1. Se_N substitutional at an N dangling-bond site with two Si and one Al neighbour, near a Si₃N₄/polar-face Al₀.₂₅Ga₀.₇₅N interface, 1.1 Å inside a-Si₃N₄, from interface 1, the metal face (0001) of Al₀.₂₅Ga₀.₇₅N against Si₃N₄: HISS (remark: one site in one model; a metastable level in HSE06; the carrier is trapped on other atoms nearby; the same calculation in HSE06 missed its lab check) (+1/0) charge transition level above the VBM of Al₀.₂₅Ga₀.₇₅N 1.19 eV